DFT results

[transition-state theory on RPBE//r2SCAN+rVV10] α-cristobalite SiO2(101) with 4.9 single silanols per nm², etch step (*O)2SiF2 + HF(g) → (*O)SiF3 + *OH (HF breaking the Si-O back bond, with a neighbouring group of the surface as the proton's relay; once the site has reacted with 1 HF), 1.63 nm² cell (remark: r2SCAN+rVV10 missed its lab check on barriers): log10 r (r in s⁻¹ per free site) from the gas phase at 1 Torr, 25 °C = -29.0, log10 r (r in s⁻¹ per free site) from the gas phase at 1 Torr, 250 °C = -16.2, log10 r (r in s⁻¹ per free site) from the gas phase at 1 Torr, 600 °C = -9.3, log10(k/s⁻¹) from the adsorbed state at 25 °C = -21.7, log10(k/s⁻¹) from the adsorbed state at 250 °C = -7.5
[transition-state theory on HSE06-D3(BJ)//r2SCAN+rVV10] (111)-oriented Si surface capped with H atoms, reaction AsH3(g) + H* → AsH2* + H2(g) (exchange with a surface group; the two bonds swap partners) at a surface Si atom, 1.15 nm² cell (remark: not checked against measurements): log10 of the barrier-crossing rate in s⁻¹ per vacant site from the gas phase at 400 °C and 1 Torr = -10.1, log10 of the barrier-crossing rate in s⁻¹ per vacant site from the gas phase at 600 °C and 1 Torr = -7.0, log10 of the barrier-crossing rate in s⁻¹ per vacant site from the gas phase at 800 °C and 1 Torr = -5.0, log10 of the barrier-crossing rate in s⁻¹ per vacant site from the gas phase at 1000 °C and 1 Torr = -3.6, log10(k/s⁻¹) from the adsorbed state at 400 °C = -2.4